First-principles data

Q: What does MACE-MPA-0 (machine-learned potential) give for orthorhombic TaW(100) surface (Cmmm, #65) (thickness t = 9.6 Å)?
A: The surface energy σ is 3.26 J/m².

Q: What does PET-MAD-S 1.6 (machine-learned potential) give for tetragonal ordered Cd₀.₈Hg₀.₂Te(100) surface (I4̄, #82) (thickness t = 15.4 Å)?
A: The surface energy σ is 0.47 J/m².

Task: estimate the SevenNet-l3i5 (machine-learned potential) result for C11b tungsten disilicide(110) surface (thickness t = 11.3 Å).
Answer: surface energy σ 1.69 J/m²

Q: What does DFT (LDA) give for the (010) surface of Cd2HgS2Se (Cm) (4.1 Å film)?
A: The surface energy σ is 0.37 J/m².

Task: estimate the DFT-PBEsol result for monoclinic Cu₃In₂AlO₆(100) surface (C2/m, #12) (thickness t = 10.1 Å).
Answer: surface energy σ 1.24 J/m²

Task: estimate the DFT-PBEsol result for tetragonal MgGaN(100) surface (P4/nmm, #129) (thickness t = 6.3 Å).
Answer: surface energy σ 1.41 J/m²

Q: What does DFT-PBE give for orthorhombic SrBiO₂I(100) surface (Cmcm, #63) (thickness t = 8.8 Å) (remark: doubtful: it includes the strain energy of another functional's geometry)?
A: The surface energy σ is 0.95 J/m².

Task: estimate the DFT-PBEsol result for the (11-20) surface of NbP (P-6m2) (10.0 Å film) (remark: doubtful: it includes the strain energy of another functional's geometry).
Answer: surface energy σ 2.65 J/m²

Task: estimate the DFT (LDA) result for the (0001) surface of Cu3Sn (P63/mmc) (8.4 Å film).
Answer: surface energy σ 1.21 J/m²

Task: estimate the PET-MAD-S 1.6 (machine-learned potential) result for trigonal ZrWC(112̄0) surface (P3m1, #156) (thickness t = 7.9 Å).
Answer: surface energy σ 2.93 J/m²

Q: What does DFT-PBEsol give for orthorhombic TaWMo(100) surface (Fmm2, #42) (thickness t = 7.9 Å)?
A: The surface energy σ is 3.82 J/m².

Q: What does vdW-DF-cx give for wurtzite aluminum nitride(112̄0) surface (thickness t = 4.7 Å) (remark: doubtful: it includes the strain energy of another functional's geometry)?
A: The surface energy σ is 2.85 J/m².